DFT results

DFT (PBEsol) gives Sc5In2GaN8 (Cm, monoclinic) (under uniaxial strain of +1.5% in the [100] direction, other dimensions fixed) an effective mass of electrons of 0.42 mₑ.
PBE+D3(BJ) predicts that α-NaAlO2 has an effective mass of electrons of 0.39 mₑ.
rSCAN predicts that MgZn2Te3 (P3m1) has an effective mass of electrons of 0.13 mₑ.
DFT (r2SCAN) predicts that B3P2As (I-4m2, tetragonal) (-1% [100] uniaxial strain) (remark: doubtful) has an effective mass of electrons of 0.32 mₑ.